Relaxed structures from a DFT study of randomly placed Mo atoms on Ni sites in NiAl (Pm-3m); 2.8 per 100 lattice sites, or 6% of the Ni sites

They can include metastable forms, forms that only their symmetry keeps from distorting, and reference structures, such as a clean host or a free molecule. Many lattices were held, and may come from another functional. Learned potentials proposed many of the starting structures, and made any amorphous part.

A periodic cell (106 Al, 6 Mo and 100 Ni atoms), relaxed in PBEsol with the lattice free:
212
Lattice="0.0008 -11.4889 5.7656 2.8884 -5.7407 -11.5233 14.4343 2.8696 2.8794" pbc="T T T"
Al 4.358 -7.123 -10.152
Mo 2.853 -8.6 -8.697
Ni 5.756 -8.622 -8.672
Ni 2.927 -5.694 -8.688
Ni 5.775 -5.688 -8.669
Mo 8.679 -5.74 -8.659
Ni 11.577 -5.734 -8.659
Al 7.371 -10.068 -7.37
Al 4.194 -10.179 -7.342
Al 15.823 -4.25 -7.258
Al 4.287 -12.928 -7.24
Al 7.224 -7.208 -7.198
Al 10.146 -7.217 -7.182
Al 12.976 -7.2 -7.221
Al 4.316 -7.103 -7.213
Al 4.328 -4.3 -7.183
Al 7.202 -4.299 -7.152
Al 10.154 -4.29 -7.167
Al 12.99 -4.295 -7.209
Ni 2.861 -14.35 -5.766
Ni 5.787 -14.293 -5.768
Ni 8.69 -11.496 -5.751
Ni 11.529 -11.488 -5.765
Mo 5.754 -8.823 -5.76
Ni 14.401 -8.653 -5.791
Ni 2.888 -8.635 -5.75
Ni 11.531 -8.634 -5.773
Ni 14.401 -5.769 -5.801
Ni 5.781 -2.915 -5.754
Ni 11.544 -2.874 -5.764
Ni 14.403 -2.829 -5.774
Ni 2.861 -11.539 -5.709
Mo 5.789 -11.33 -5.727
Ni 8.681 -8.652 -5.735
Ni 5.714 -5.792 -5.708
Ni 11.624 -5.756 -5.744
Ni 2.888 -5.707 -5.7
Ni 8.695 -5.749 -5.736
Ni 2.898 -2.858 -5.728
Ni 8.682 -2.868 -5.733
Al 7.205 -15.736 -4.356
Al 4.328 -15.75 -4.332
Al 4.287 -12.942 -4.255
Al 7.271 -12.924 -4.252
Al 10.135 -12.911 -4.308
Al 12.991 -12.903 -4.322
Al 10.144 -10.063 -4.301
Al 12.985 -10.052 -4.32
Al 15.851 -10.053 -4.328
Al 4.29 -7.187 -4.251
Al 7.254 -7.193 -4.286
Al 10.132 -7.198 -4.323
Al 12.999 -7.208 -4.322
Al 15.832 -7.218 -4.313
Al 4.329 -4.306 -4.288
Al 7.235 -4.326 -4.313
Al 10.134 -4.328 -4.322
Al 12.983 -4.339 -4.339
Al 15.866 -4.292 -4.325
Al 10.123 -1.435 -4.311
Al 12.95 -1.391 -4.324
Al 15.898 -1.404 -4.336
Al 1.45 -4.259 -4.248
Al 4.163 -10.077 -4.135
Al 7.387 -10.061 -4.137
Ni 2.87 -14.377 -2.853
Ni 5.769 -14.353 -2.85
Ni 8.691 -14.33 -2.857
Ni 11.578 -14.334 -2.877
Ni 14.422 -14.321 -2.853
Ni 11.571 -11.485 -2.858
Ni 14.416 -11.475 -2.88
Ni 5.779 -8.62 -2.854
Ni 11.564 -8.615 -2.87
Ni 14.455 -8.603 -2.876
Ni 8.694 -5.765 -2.92
Ni 11.558 -5.78 -2.877
Ni 5.781 -5.715 -2.857
Ni 2.86 -2.885 -2.857
Ni 5.788 -2.902 -2.873
Ni 8.742 -2.905 -2.883
Ni 11.539 -2.888 -2.869
Ni 2.803 -11.539 -2.791
Ni 5.772 -11.51 -2.813
Ni 8.751 -11.544 -2.803
Ni 2.808 -8.605 -2.822
Ni 8.746 -8.61 -2.813
Ni 14.428 -5.777 -2.846
Ni 2.885 -5.747 -2.837
Mo 14.423 -2.857 -2.847
Al 7.246 -7.181 -1.457
Al 7.256 -4.323 -1.464
Al 4.32 -12.938 -1.409
Al 7.237 -12.937 -1.41
Al 10.146 -12.937 -1.408
Al 12.992 -12.906 -1.433
Al 15.869 -12.899 -1.442
Al 1.409 -10.067 -1.402
Al 4.308 -10.058 -1.412
Al 7.251 -10.062 -1.415
Al 10.151 -10.056 -1.418
Al 15.853 -10.064 -1.422
Al 12.998 -10.041 -1.435
Al 1.416 -7.179 -1.415
Al 4.324 -7.183 -1.436
Al 10.14 -7.181 -1.43
Al 12.999 -7.202 -1.422
Al 15.847 -7.202 -1.407
Al 12.957 -4.351 -1.39
Al 1.431 -4.306 -1.424
Al 4.331 -4.317 -1.439
Al 10.122 -4.331 -1.444
Al 15.886 -4.347 -1.385
Al 7.272 -1.46 -1.437
Al 1.436 -1.411 -1.441
Al 4.305 -1.446 -1.424
Al 10.115 -1.436 -1.442
Al 12.938 -1.386 -1.384
Ni 5.788 -8.6 -0.065
Ni 2.848 -11.492 0.006
Ni 5.78 -11.49 -0.039
Ni 8.716 -11.493 -0.002
Ni 11.57 -11.485 0.017
Ni 14.415 -11.467 -0.003
Ni 2.865 -8.615 0.002
Ni 8.698 -8.617 -0.01
Ni 11.571 -8.623 0.016
Ni 14.423 -8.637 0.037
Ni 2.884 -5.76 0.01
Ni 5.8 -5.754 -0.039
Ni 8.687 -5.758 -0.029
Ni 11.561 -5.764 0.003
Ni 2.912 -2.871 -0.017
Ni 5.797 -2.91 -0.039
Ni 8.68 -2.882 -0.022
Ni 11.522 -2.879 0.019
Ni 14.411 -2.874 0.044
Ni 5.789 0.022 -0.019
Ni 8.713 0.019 -0.013
Ni 11.527 0.026 0.009
Ni 2.847 0.067 -0.019
Ni 14.416 -5.777 0.051
Ni 14.41 0.025 0.078
Al 4.303 -12.954 1.429
Al 7.268 -12.963 1.425
Al 1.422 -10.042 1.444
Al 4.3 -10.011 1.394
Al 7.268 -10.013 1.39
Al 10.121 -10.04 1.44
Al 1.422 -7.185 1.411
Al 4.348 -7.184 1.4
Al 7.253 -7.189 1.391
Al 10.117 -7.184 1.426
Al 1.454 -4.346 1.368
Al 4.343 -4.325 1.396
Al 7.255 -4.327 1.393
Al 10.105 -4.33 1.421
Al 12.965 -4.327 1.443
Al 4.31 -1.454 1.385
Al 7.27 -1.457 1.376
Al 10.099 -1.442 1.426
Al 12.955 -1.428 1.439
Al 10.105 1.471 1.434
Al 12.966 1.473 1.442
Al 1.428 -12.916 1.476
Al 12.979 -10.053 1.467
Al 15.846 -10.081 1.484
Al 12.981 -7.199 1.461
Ni 5.796 -8.574 2.848
Ni 2.909 -5.795 2.839
Ni 5.85 -5.771 2.784
Ni 5.825 -2.891 2.794
Ni 8.685 -2.902 2.848
Ni 14.39 -2.891 2.819
Ni 11.469 0.009 2.839
Ni 14.406 0.022 2.838
Ni 2.864 -11.46 2.88
Mo 5.787 -11.47 2.864
Ni 8.7 -11.468 2.874
Ni 11.496 -11.451 2.903
Ni 14.413 -11.458 2.926
Ni 14.412 -8.657 2.907
Ni 2.873 -8.593 2.857
Ni 8.693 -8.59 2.867
Ni 11.54 -8.601 2.889
Ni 8.68 -5.762 2.854
Ni 11.526 -5.763 2.871
Ni 14.407 -5.768 2.885
Ni 11.518 -2.896 2.863
Al 12.918 -1.465 4.244
Al 1.432 -10.007 4.308
Al 4.312 -9.993 4.336
Al 7.26 -10.005 4.338
Al 10.11 -10.023 4.327
Al 4.382 -7.17 4.268
Al 7.238 -7.163 4.298
Al 10.103 -7.171 4.324
Al 12.979 -7.181 4.331
Al 7.242 -4.324 4.295
Al 10.085 -4.328 4.308
Al 12.945 -4.339 4.282
Al 12.978 -10.034 4.354
Ni 14.409 -5.698 5.743
Ni 14.345 -2.931 5.653
Ni 5.8 -8.562 5.76
Ni 8.662 -8.591 5.755
Ni 11.538 -8.592 5.767
Ni 14.451 -8.583 5.776
Ni 11.527 -5.745 5.757
Al 7.263 -10.007 7.169
Al 12.974 -7.156 7.194
Ni 14.426 -8.56 8.609

A periodic cell (106 Al, 6 Mo and 100 Ni atoms), relaxed in PBEsol with the lattice free:
212
Lattice="-2.8678 5.766 -11.5344 2.8707 -11.5293 -5.7664 -14.3619 -2.8865 0.004" pbc="T T T"
Al -12.911 -7.207 -15.872
Al -10.085 -7.199 -15.894
Al -7.148 -7.184 -15.897
Al -4.327 -7.247 -15.873
Al -1.363 -4.264 -15.871
Al -4.32 -4.231 -15.89
Ni -8.623 -5.749 -14.456
Ni -2.831 -5.677 -14.485
Ni -5.749 -5.64 -14.519
Ni -5.737 -2.856 -14.459
Ni -11.503 -8.694 -14.412
Mo -8.597 -8.669 -14.394
Ni -14.34 -5.767 -14.439
Ni 0.057 -5.759 -14.407
Ni -11.503 -5.746 -14.442
Ni -14.346 -2.902 -14.39
Ni -11.495 -2.877 -14.427
Ni -8.626 -2.914 -14.397
Ni -2.845 -2.842 -14.435
Al -4.309 -7.025 -13.171
Al -12.936 -10.093 -12.955
Al -12.909 -7.21 -12.985
Al -10.083 -7.182 -12.954
Al -1.433 -7.158 -13.019
Al -7.137 -7.092 -13.016
Al -12.928 -4.342 -12.992
Al -10.059 -4.332 -13.004
Al -7.176 -4.3 -13.011
Al -4.288 -4.285 -13.024
Al -1.411 -4.311 -13.001
Al -15.791 -1.463 -12.988
Al -12.941 -1.452 -12.996
Al -10.05 -1.456 -13.005
Al -7.173 -1.453 -13
Al -1.419 -1.451 -12.99
Al -4.297 -1.448 -13
Al -7.162 1.408 -12.977
Al -4.296 1.416 -12.986
Al -10.088 -10.122 -12.909
Mo -5.544 -8.647 -11.558
Ni -14.351 -5.795 -11.56
Ni -5.738 -5.733 -11.557
Ni -2.87 -5.733 -11.592
Ni -14.369 -2.898 -11.552
Ni -11.506 -2.904 -11.61
Ni -8.62 -2.893 -11.573
Ni -5.703 -2.922 -11.592
Ni -2.848 -2.909 -11.566
Ni -14.369 0.002 -11.563
Ni -11.507 -0.043 -11.575
Ni -8.626 -0.021 -11.575
Ni -5.72 -0.003 -11.56
Ni -2.871 -0.023 -11.573
Ni -14.428 2.871 -11.575
Ni -11.503 -8.636 -11.5
Ni -8.546 -8.64 -11.522
Mo -3.084 -8.633 -11.531
Ni -0.061 -8.627 -11.521
Ni -11.488 -5.77 -11.539
Ni -8.622 -5.744 -11.55
Ni 0.002 -5.745 -11.535
Ni -8.618 2.818 -11.532
Ni -5.711 2.849 -11.521
Ni -2.843 2.847 -11.547
Ni -11.495 2.851 -11.543
Al -10.106 -1.459 -10.162
Al -7.121 -1.454 -10.171
Al -12.938 -10.059 -10.081
Al -10.037 -10.064 -10.075
Al -12.927 -7.198 -10.087
Al -10.04 -7.201 -10.099
Al -7.165 -7.151 -10.059
Al -1.449 -7.126 -10.061
Al -12.904 -4.36 -10.12
Al -10.094 -4.349 -10.126
Al -7.141 -4.337 -10.141
Al -4.293 -4.297 -10.099
Al -1.444 -4.309 -10.095
Al -4.279 -1.478 -10.133
Al -1.466 -1.492 -10.124
Al -12.917 -1.436 -10.137
Al -15.801 1.427 -10.097
Al -12.967 1.408 -10.13
Al -10.035 1.374 -10.14
Al -7.151 1.392 -10.128
Al -4.294 1.416 -10.104
Al -1.47 1.452 -10.125
Al -4.264 4.295 -10.08
Al -7.184 -10.108 -10.03
Al -4.309 -10.239 -9.902
Al -4.315 -7.015 -9.932
Ni -11.484 -8.631 -8.653
Ni -8.613 -8.58 -8.665
Ni -0.009 -8.578 -8.668
Ni -0.005 -5.698 -8.651
Mo -8.618 -2.891 -8.658
Ni -8.615 -0.085 -8.732
Ni -5.649 -0.091 -8.708
Ni -8.58 2.809 -8.681
Ni -5.78 -11.583 -8.562
Ni -11.488 -11.489 -8.645
Ni -8.615 -11.528 -8.631
Ni -5.747 -8.625 -8.63
Ni -2.876 -8.599 -8.633
Ni -11.481 -5.796 -8.636
Ni -8.613 -5.761 -8.64
Ni -5.76 -5.677 -8.571
Ni -2.857 -5.676 -8.566
Mo -14.372 -2.899 -8.631
Ni -11.502 -2.866 -8.633
Ni -5.716 -2.886 -8.642
Ni -2.915 -2.9 -8.62
Ni -0.004 -2.904 -8.634
Ni -14.385 -0.006 -8.637
Ni -11.508 -0.028 -8.646
Ni -2.894 -0.022 -8.645
Ni -5.756 2.852 -8.649
Ni -2.893 2.885 -8.649
Al -7.154 1.237 -7.369
Al 1.476 -10.025 -7.259
Al -10.06 -12.956 -7.218
Al -12.914 -10.053 -7.218
Al -10.034 -10.059 -7.22
Al -7.192 -10.071 -7.203
Al -4.317 -10.072 -7.185
Al -1.465 -10.018 -7.236
Al -12.921 -7.209 -7.189
Al -10.045 -7.2 -7.198
Al -7.192 -7.183 -7.194
Al -4.325 -7.162 -7.181
Al -1.433 -7.162 -7.203
Al -12.903 -4.363 -7.152
Al -4.315 -4.295 -7.152
Al -1.421 -4.308 -7.169
Al -7.137 -1.458 -7.153
Al -4.296 -1.452 -7.167
Al -10.019 1.311 -7.199
Al -4.307 1.391 -7.218
Al -10.084 -4.346 -7.149
Al -7.174 -4.323 -7.115
Al -10.088 -1.451 -7.143
Al -1.473 -1.477 -7.143
Al -12.919 -1.423 -7.138
Al -1.483 1.467 -7.148
Ni -11.456 -11.482 -5.787
Ni -8.62 -11.519 -5.771
Ni -5.729 -11.517 -5.787
Ni -2.886 -11.521 -5.776
Mo 0.016 -11.511 -5.792
Ni -11.466 -8.636 -5.776
Ni -8.619 -8.642 -5.753
Ni -5.771 -8.619 -5.806
Ni -2.904 -8.579 -5.804
Ni 0.028 -8.593 -5.788
Ni 0.02 -5.791 -5.761
Ni -11.49 -5.774 -5.748
Ni -8.627 -5.788 -5.714
Ni -5.764 -5.752 -5.737
Ni -2.879 -5.747 -5.74
Ni -14.373 -2.882 -5.714
Ni -11.513 -2.895 -5.674
Ni -8.629 -2.86 -5.713
Ni -5.716 -2.86 -5.691
Ni -2.865 -2.897 -5.723
Ni 0.004 -2.911 -5.72
Ni -14.382 0.034 -5.713
Ni -11.489 -0.041 -5.706
Ni -8.615 -0.017 -5.7
Ni -5.747 -0.025 -5.721
Ni -2.889 -0.009 -5.67
Al -4.338 -10.042 -4.366
Al -10.048 -10.077 -4.331
Al -7.183 -10.079 -4.342
Al -12.914 -7.231 -4.313
Al -10.065 -7.214 -4.313
Al -7.181 -7.214 -4.314
Al -4.333 -7.201 -4.323
Al -1.43 -7.189 -4.341
Al 1.464 -7.187 -4.335
Al -1.422 -4.35 -4.314
Al -12.938 -4.349 -4.302
Al -10.055 -4.336 -4.295
Al -7.191 -4.324 -4.29
Al -4.312 -4.34 -4.298
Al -10.058 -1.458 -4.271
Al -7.182 -1.475 -4.266
Al -4.303 -1.456 -4.279
Al -1.434 -1.457 -4.301
Al -12.942 -1.428 -4.29
Al -4.321 1.425 -4.269
Al -1.45 1.471 -4.309
Ni -11.502 -5.772 -2.885
Ni -8.629 -5.788 -2.878
Ni -5.751 -5.764 -2.883
Ni -2.868 -5.79 -2.892
Ni 0.017 -5.784 -2.89
Ni -14.354 -2.882 -2.92
Ni -11.514 -2.899 -2.873
Ni -8.634 -2.901 -2.851
Ni -2.864 -2.935 -2.898
Ni -0.004 -2.915 -2.882
Ni -2.869 0.003 -2.887
Ni -5.729 -2.904 -2.842
Ni -5.727 -0.07 -2.794
Al -12.941 -4.343 -1.458
Al -7.197 -4.35 -1.452
Al -1.4 -1.491 -1.478
Al -10.072 -4.336 -1.449
Al -10.079 -1.465 -1.416
Al -7.188 -1.479 -1.413
Al -4.309 -1.518 -1.441
Ni -14.335 -2.888 -0.024

A periodic cell (106 Al, 6 Mo and 100 Ni atoms), relaxed in PBEsol with the lattice free:
212
Lattice="-0.0008 -5.7437 11.4975 -8.6947 8.6124 5.7478 -11.5811 -8.6044 -2.8681" pbc="T T T"
Al -13.055 -7.166 -1.406
Al -10.155 -7.192 -1.415
Ni -11.581 -8.602 -0.003
Ni -14.507 -5.728 0.007
Ni -11.604 -5.744 0.013
Ni -8.655 -5.74 -0.014
Ni -8.663 -2.86 -0.012
Ni -5.776 -2.871 0.007
Ni -0.082 -0.031 0.062
Al -13.045 -7.162 1.419
Al -10.104 -7.166 1.394
Al -15.951 -4.303 1.438
Al -13.038 -4.316 1.432
Al -10.121 -4.314 1.408
Al -7.214 -4.314 1.407
Al -4.335 -4.316 1.437
Al -13.015 -1.457 1.435
Al -10.129 -1.434 1.425
Al -7.236 -1.416 1.424
Al -4.368 -1.422 1.45
Al -1.47 -1.443 1.468
Al -4.378 1.457 1.45
Ni -11.521 -8.567 2.788
Ni -8.656 -8.612 2.833
Ni -11.562 -5.769 2.84
Ni -8.662 -5.727 2.792
Ni -14.496 -2.889 2.845
Ni -11.563 -2.891 2.834
Ni -8.654 -2.877 2.809
Ni -5.821 -2.881 2.834
Ni -14.501 -5.745 2.858
Ni -5.776 -5.748 2.865
Ni -17.387 -2.856 2.885
Ni -2.926 -2.861 2.861
Ni -17.368 -0.019 2.918
Ni -14.389 -0.031 2.908
Ni -11.558 0.005 2.864
Ni -8.699 0.004 2.862
Ni -5.831 0.021 2.871
Ni -2.93 0.028 2.891
Ni -8.727 2.891 2.867
Ni -5.82 2.923 2.866
Al -10.068 -4.348 4.24
Al -10.144 -10.053 4.278
Al -12.904 -10.001 4.272
Al -10.115 -7.16 4.261
Al -7.199 -7.169 4.261
Al -13.004 -7.145 4.254
Al -15.945 -4.305 4.304
Al -13.058 -4.338 4.26
Al -7.233 -4.326 4.277
Al -4.381 -4.323 4.279
Al -15.907 -1.45 4.318
Al -18.826 -1.436 4.328
Al -13.031 -1.443 4.292
Al -10.082 -1.42 4.267
Al -7.265 -1.437 4.282
Al -4.429 -1.394 4.269
Al -1.425 -1.404 4.268
Al -15.878 1.416 4.324
Al -12.996 1.435 4.319
Al -10.131 1.451 4.301
Al -7.278 1.476 4.284
Al -4.398 1.466 4.294
Al -12.995 4.309 4.343
Al -10.157 4.308 4.331
Al -7.275 4.316 4.316
Ni -11.65 -11.488 5.745
Mo -14.508 -8.639 5.697
Ni -11.585 -8.561 5.739
Ni -11.562 -5.752 5.74
Ni -5.791 -5.754 5.742
Ni -14.506 -5.741 5.738
Ni -14.486 -2.917 5.75
Mo -11.535 -2.903 5.745
Ni -8.632 -2.924 5.743
Ni -5.874 -2.882 5.735
Ni -14.471 0.01 5.732
Ni -11.55 0.01 5.75
Ni -8.681 0.028 5.73
Ni -5.9 0.048 5.702
Ni -2.941 0.045 5.694
Ni -5.836 2.888 5.747
Mo -8.665 -8.628 5.799
Ni -8.649 -5.753 5.755
Ni -17.338 -2.879 5.753
Mo -2.94 -2.82 5.782
Ni -17.357 -0.018 5.755
Ni -11.565 2.834 5.767
Ni -14.44 2.869 5.757
Ni -8.699 2.895 5.752
Ni -8.71 5.744 5.765
Ni -11.597 5.75 5.803
Al -4.431 1.475 7.145
Al -13.045 -10.048 7.238
Al -10.278 -10.024 7.199
Al -15.968 -7.157 7.215
Al -13.032 -7.164 7.213
Al -10.163 -7.158 7.247
Al -7.168 -7.151 7.248
Al -4.322 -7.159 7.205
Al -10.079 -4.351 7.245
Al -15.93 -4.303 7.198
Al -13.052 -4.332 7.223
Al -7.241 -4.328 7.212
Al -4.399 -4.339 7.229
Al -1.448 -4.344 7.196
Al -18.811 -1.44 7.157
Al -15.907 -1.449 7.175
Al -13.04 -1.426 7.201
Al -10.078 -1.412 7.221
Al -7.285 -1.44 7.19
Al -4.548 -1.429 7.181
Al -15.9 1.432 7.163
Al -13.016 1.428 7.176
Al -10.116 1.442 7.188
Al -7.275 1.466 7.192
Al -10.145 4.309 7.191
Al -7.253 4.315 7.19
Mo -8.668 -11.484 8.543
Ni -11.628 -11.468 8.649
Ni -11.583 -5.777 8.645
Ni -17.38 -5.741 8.617
Ni -14.459 -5.72 8.633
Ni -20.261 -2.863 8.618
Ni -17.407 -2.868 8.613
Ni -11.549 -2.874 8.649
Ni -14.449 -0.008 8.577
Ni -11.559 0.019 8.616
Ni -8.661 0.01 8.627
Ni -5.861 0.011 8.629
Ni -11.584 2.855 8.605
Ni -8.719 2.894 8.633
Ni -8.679 5.74 8.607
Ni -14.512 -8.596 8.658
Ni -11.632 -8.585 8.708
Ni -8.665 -8.597 8.672
Ni -5.693 -8.576 8.685
Ni -8.685 -5.762 8.67
Ni -5.781 -5.739 8.652
Ni -2.88 -5.733 8.654
Ni -14.476 -2.87 8.653
Ni -8.679 -2.889 8.677
Ni -5.876 -2.904 8.684
Ni -2.926 -2.891 8.652
Ni -5.836 2.893 8.656
Al -18.867 -4.281 10.039
Al -15.89 -4.276 10.046
Al -15.878 -1.45 10.026
Al -12.993 -1.411 10.037
Al -13.028 1.438 10.036
Al -10.137 4.305 10.037
Al -13.051 -10.052 10.088
Al -10.155 -10.035 10.093
Al -7.178 -10.029 10.078
Al -15.919 -7.181 10.061
Al -13.045 -7.175 10.09
Al -10.135 -7.177 10.097
Al -7.214 -7.166 10.09
Al -4.324 -7.153 10.106
Al -12.998 -4.312 10.056
Al -10.135 -4.321 10.086
Al -7.255 -4.325 10.106
Al -4.361 -4.309 10.096
Al -1.495 -4.319 10.095
Al -4.406 -1.462 10.105
Al -10.127 -1.41 10.073
Al -7.273 -1.428 10.089
Al -10.138 1.437 10.054
Al -7.267 1.441 10.068
Al -7.256 4.31 10.053
Ni -14.478 -8.636 11.481
Ni -11.574 -8.626 11.529
Ni -11.608 -5.755 11.504
Ni -14.437 -5.743 11.511
Ni -8.693 -5.736 11.522
Ni -5.79 -5.729 11.523
Ni -17.369 -2.858 11.478
Ni -14.353 -2.855 11.459
Ni -11.554 -2.859 11.46
Ni -8.71 -2.861 11.508
Ni -5.829 -2.861 11.509
Ni -2.894 -2.884 11.515
Ni -14.425 0.018 11.487
Ni -8.705 0.02 11.519
Ni -5.834 -0.006 11.521
Ni -11.613 0.055 11.487
Ni -11.604 2.866 11.477
Ni -8.704 2.855 11.48
Mo -17.387 -5.697 11.564
Ni -2.923 -5.735 11.557
Al -15.745 -4.305 12.939
Al -12.975 -4.302 12.935
Al -10.144 -4.295 12.931
Al -7.262 -4.287 12.943
Al -15.746 -1.418 12.941
Al -12.973 -1.409 12.939
Al -10.161 -1.419 12.932
Al -7.28 -1.43 12.947
Al -4.37 -1.438 12.939
Al -10.163 1.436 12.939
Al -7.289 1.423 12.936
Al -15.882 -7.206 12.972
Al -18.997 -4.315 12.964
Ni -14.402 -2.863 14.385
Ni -11.6 -2.859 14.374
Ni -11.58 0.02 14.41
Ni -8.747 -0.01 14.385
Ni -5.823 -0.008 14.386
Ni -8.752 2.867 14.381
Al -10.169 1.431 15.844
Al -7.312 1.405 15.856
